Calculated properties

Q: What does RPBE//r2SCAN+rVV10 give for the reaction IMe → C5H7N2* + H* (by C-H scission; IMe = 1,3-dimethylimidazol-2-ylidene) on W(110) (clean surface) (in-plane cell area 1.13 nm²) (remark: r2SCAN+rVV10 missed its lab check on barriers)?
A: The activation barrier relative to the adsorbed state is 1.15 eV and the ΔE_TS (vs. separated reactants) is -0.73 eV.

Task: estimate the DFT-LDA result for Y- and F-doped o-ZrO2 (Pca2₁), Y on 3.12% of cation sites and F on 1.56% of anion sites (0 GPa, one Zr31YO63F quasirandom supercell, spatially uniform +P to −P switching, tetragonal pathway) (remark: the same calculation in r2SCAN+rVV10 missed its lab check; real films switch at far lower fields).
Answer: ideal coercive field from the steepest point of the switching energy profile, forward 10.3 MV/cm and intrinsic switching field from the maximum slope of the energy path, backward 10.3 MV/cm

Q: What does PBEsol on HSE06 geometries give for the Al_N defect in wurtzite AlN in P63mc (charge +1, spin 3/2, about C3v symmetry, nucleus: Al with 4 N at 1.85 to 1.95 Å and 1 Al at 2.61 Å, 4.58 Å from the atom with the most spin, mean of 3 alike) (remark: the sign means little, as η is near 1)?
A: The ²⁷Al quadrupolar coupling constant is -6.96 MHz.

Task: estimate the RPBE result for Cl substituting for Al at the Σ5 (310)[001] symmetric tilt grain boundary in L1_2-Al3Sc (areal solute density 1/1.06 nm⁻²) (remark: not checked against measurements).
Answer: Rice-Wang strengthening energy per solute atom (positive = strengthening, negative = embrittling), solute in its most stable site on either fracture surface -2.61 eV

Q: What does scalar-relativistic r2SCAN give for a two-atom system of uncharged Ca and Cd in free space (in the lowest electronic state located)?
A: The energy of the HOMO with the atoms 3.25 Å apart is -3.56 eV.

Task: estimate the r2SCAN + Boltzmann transport with a constant mean free path result for orthorhombic CaRh2B2 in Fddd (r2SCAN-relaxed structure, a < b < c) (remark: this method missed its lab check; the bands' parts of the mean Hall coefficient nearly cancel, so unequal scattering could change even its sign).
Answer: apparent carrier density 1/(e·abs(⟨R_H⟩)) at 295 K 0.911 ×10²² cm⁻³ and Hall mobility per nanometre of carrier mean free path (T = 295 K) 1.71 cm²/(V s)

Q: What does RPBE//r2SCAN+rVV10 give for the reaction H* + H* → H2(g) (recombinative desorption) at the two atoms of one dimer (Si-H and Si-H) on otherwise clean (2×1)-Si(001) with a lone As atom right below the active site (in-plane supercell area 2.36 nm²) (remark: not checked against measurements)?
A: The reaction energy to the separated products is 1.69 eV, the surface reaction energy excluding product desorption is 1.72 eV and the energy needed to release the adsorbed product into the gas phase is -0.03 eV.

Task: estimate the rev-vdW-DF2 result for the reaction Ru(tmm)(CO)3(g) + SiCl4(g) → Ru(s) + SiCl2(g) + 2 C2H2(g) + 3 CO(g) + 2 HCl(g) (tmm: trimethylenemethane) (remark: this method missed its lab check, putting depositions too far uphill).
Answer: reaction energy without zero-point or thermal corrections 9.95 eV, free energy of reaction, ΔG_r, at 200 °C and a partial pressure of 1 bar for each gas 4.92 eV, free energy of reaction, ΔG_r, at 300 °C and a partial pressure of 1 bar for each gas 3.99 eV and free energy of reaction, ΔG_r, at 400 °C and a partial pressure of 1 bar for each gas 3.07 eV

Q: What does r2SCAN+rVV10 give for a freestanding (001)-oriented Hf0.5Zr0.5O2 thin film 12 cation layers thick, cut from the ferroelectric orthorhombic Pca2_1 phase (polar direction c, Hf/Zr/Hf/Zr plane sequence, 1×2 slab cell, O²⁻ addition (positive face) and removal (negative face), 1 of each per 53 Å² cell) (remark: not checked against measurements)?
A: The interplanar spacing of cation planes 7 and 8, indexed from the surface the polarization points toward is 2.528 angstrom, the interplanar spacing of cation planes 8 and 9, indexed from the surface the polarization points toward is 2.527 angstrom, the interplanar spacing of cation planes 9 and 10, indexed from the surface the polarization points toward is 2.530 angstrom, the interplanar spacing of cation planes 10 and 11, indexed from the surface the polarization points toward is 2.543 angstrom and the interplanar spacing of cation planes 11 and 12, indexed from the surface the polarization points toward is 2.715 angstrom.

Q: What does r²SCAN give for Ti on Rh's site at the coherent twin boundary on (111) in Rh in Fm-3m (remark: this method missed its lab check)?
A: The change in fault energy per 1% of sites, estimated for a dilute random solid solution is -8.4 mJ/m².

Q: What does detailed balance with unit sticking on optB88-vdW//rev-vdW-DF2 give for C2H6 adsorbed on Si-terminated tetragonal MoSi2(112) (remark: the same calculation in rev-vdW-DF2 missed its lab check on binding energies)?
A: The log10 k_des (s⁻¹) at 200 °C is 11.2, the log10 k_des (s⁻¹) at 300 °C is 11.6 and the log10 k_des (s⁻¹) at 400 °C is 11.8.

Task: estimate the G0W0 from r2SCAN + r2SCAN relaxation energies result for the Zn_i defect in zinc-blende GaAs in F-43m (remark: a lower state may be missing; spin-orbit coupling matters here, and is left out; not converged with the cell's size; not checked against measurements).
Answer: (2+/1+) CTL above the VBM 1.00 eV and (1+/0) CTL above the VBM 1.27 eV

Q: What does ωB97M-V//ωB97X-D3(BJ) give for the gas-phase ion-pair formation e⁻ + ZnH(OH) → ZnH⁺ + OH⁻ + e⁻ (remark: not checked against measurements)?
A: The thermochemical reaction threshold ΔE(0 K) is 10.46 eV.

Q: What does LAK on r2SCAN geometries give for an In atom (bonded to 6 O at 2.15 to 2.28 Å) in amorphous In-Zn oxide (In:Zn = 2:1) (defect-free, quenched sample 2) (remark: such values missed their lab check, which had only other elements; a learned potential made the glass)?
A: The ¹¹⁵In nuclear quadrupole coupling constant (C_Q) is 93 MHz.

Q: What does HSE06-D3(BJ)//r2SCAN+rVV10 give for the etch step PF3(g) → F (on 2 Zn) + PF2 (on 1 O and 1 Zn) (PF3 breaking its P-F bond) on bare wz-ZnO(10-10) slab (A_cell = 1.34 nm²) (remark: not checked against measurements)?
A: The reaction energy from separated reactants to product is -1.52 eV.

Q: What does r2SCAN+rVV10 give for the reaction Ta-O + NH3 → Ta-NH2 + H-O of one molecule with one Ta-O bond in amorphous Ta2O5 (at one 2.07 Å bond picked as typical, with the attacked Ta bonded to 6 O, and the leaving O to 3 Ta at angles of 106° and 106° to the bond) (remark: a learned potential made the glass; other bonds change too; the attacked bond doesn't fully break)?
A: The ΔZPE of reaction (vs. free molecule + bare glass) is 0.12 eV.

Task: estimate the rev-vdW-DF2//r2SCAN+rVV10 result for the reaction [C2F3O2]* + MoCl5 → Cl* + [C2F3O2]MoCl4 at a full inhibitor layer of CF3COOH (bound by CF3COOH + NH2* → C2O2F3* + NH3; 3.4 per nm²), less one molecule per cell, on amorphous Si3N4 with 4.3 NH2 and 4.3 NH per nm² (1.16 nm² cell) (remark: not checked against measurements; its edge-sharing tetrahedra may be unusually reactive; one patch of a glass that a learned potential made; the slab has a lower form).
Answer: ΔE_TS (vs. separated reactants) 1.42 eV, activation barrier relative to the adsorbed state 2.30 eV, reaction energy to the adsorbed products, relative to the separated reactants -0.24 eV and net reaction energy with reactants and products at infinite separation 0.19 eV

Task: estimate the r²SCAN result for the substitutional-interstitial Ag-N pair (Ag on the Cu site) in cubic Cu in Fm-3m (separated by 4.03 Å, 1 host atom adjacent to both, 6 Cu around N, 108-site supercell).
Answer: relaxation volume difference ΔΩ_rel (pair minus sum of isolated defects) -0.1 Å3, greatest distance moved by a host atom 0.14 angstrom, partial charge on silver from Bader analysis -0.17 e, shortest Ag-Cu interatomic distance 2.55 angstrom, off-centre shift of silver relative to its lattice site 0.03 angstrom and partial charge on nitrogen from Bader analysis -1.21 e

Q: What does rev-vdW-DF2 with spin-orbit coupling give for a 5-layer stack of MoS2 in AbA BaB CbC BcB CbC stacking (sites lettered from the bottom, anions in capitals) (remark: not checked against measurements)?
A: The energy of the conduction band bottom at 0.53 of the Γ-to-K line with the top-side vacuum level set to zero is -4.595 eV, the fraction of the CBM state localized on layer 1 from the bottom is 4 %, the fraction of the CBM state localized on layer 2 from the bottom is 15 %, the fraction of the CBM state localized on layer 3 from the bottom is 37 %, the fraction of the CBM state localized on layer 4 from the bottom is 30 % and the fraction of the CBM state localized on layer 5 from the bottom is 14 %.

Task: estimate the HSE06 (relaxed in HSE06) result for N_O in amorphous Ga-Zn oxide (Ga:Zn = 5:1) (O site, originally CN = 3 with r(O–Ga) = 1.83, 1.84, 1.92 Å) (remark: a learned potential made the glass; not checked against measurements, and a related check on crystals missed; one site in one model).
Answer: reaction energy ΔE for V_O (charge 0) + ½N2 → filled site (charge -1) with E_F at the conduction band minimum (negative if favourable) -0.72 eV and reaction energy ΔE for V_O (charge +2) + ½N2 → filled site (charge -1) with E_F at the conduction band minimum (negative if favourable) -3.28 eV

Task: estimate the r²SCAN result for an O vacancy near the interface of m-HfO2(001) on a-SiO2 (in monoclinic HfO2, 3.5 Å from interface 2, at a 3-Hf coordinated site) (remark: one site in one model; shallow levels aren't counted; the defect moves or rebonds away from this site; a nearby site is lower; a lower state of another sort isn't counted).
Answer: stable charge state (E_F at VBM of monoclinic HfO2) 2 e and defect charge state favoured when the Fermi level sits at the conduction-band minimum of m-HfO2 -1 e

Q: What does optB88-vdW//rev-vdW-DF2 give for IrCl3* + Al* -> IrCl2* + AlCl* on Ir (111) (remark: the same calculation in rev-vdW-DF2 missed its lab check; a lower minimum lies just before the saddle; the top lies below the separated reactants or products)?
A: The E_a relative to separately adsorbed reactants is -0.38 eV.

Task: estimate the r2SCAN-D4//ωB97X-D3(BJ) result for the gas-phase dissociative electron attachment e⁻ + Ge(OH)(OiPr) → Ge(OiPr)⁻ + OH (remark: not checked against measurements).
Answer: thermochemical reaction threshold ΔE(0 K) 3.60 eV

Q: What does rev-vdW-DF2//r2SCAN+rVV10 give for AlMe3 adsorbed on fluorinated rutile TiO2(110), with 5.2 terminal F and 5.2 bridging F per nm² (coverage 0.87 per nm², reacted: split into AlCH3 (on F and O) and C2H6 (unbound), 2 Al-C bonds opened and 1 C-C bond formed) (remark: not checked against measurements; depends on the slab's thickness; counts from the monomer, though the vapour can be largely dimers; the surface is metastable, as it has a lower form; other products may be lower)?
A: The adsorption energy of the reacted state relative to the gas-phase molecule (negative if exothermic) is -4.49 eV.